## zinc-blende InP, defect pair of a substitutional O impurity at the P site and a substitutional N impurity at the P site (O(P)–N(P)), charge 0, Cs symmetry, local vibrational mode: the 3rd highest of 6, mainly a stretch of In-N
r²SCAN results
proportion of the vibrational mode's kinetic energy localised on the nitrogen of the defect: 0.86
proportion of the vibrational mode's kinetic energy localised on the oxygen of the defect: 0.05
fractional contribution to the kinetic energy of the mode from one indium atom located 2.27 Å from the defect nitrogen: 0.03
vibration angle of the defect's N atom from a ⟨111⟩ direction: 5 °